Calculated properties

r2SCAN meta-GGA predicts that a (101) slab of lanthanum scandium selenide LaScSe₃ (Pnma) has a specific surface energy of 0.43 J/m2.